Simulation summary

* Sr$_2$AuSb (strontium gold antimonide) (Fm$\bar{3}$m, no. 225): GGA-PBE formation energy -0.9 eV per atom
* KPt$_2$Zn$_2$B (potassium platinum zinc boride) (P4/mmm, no. 123), NSP calculation: r²SCAN formation energy -0.2 eV per atom
* AuMo$_2$S$_4$Br (Pmm2, no. 25): r²SCAN formation energy -0.8 eV per atom
* Cs$_6$SbOBr (F$\bar{4}$3m, no. 216): r²SCAN+rVV10 formation energy -1.1 eV per atom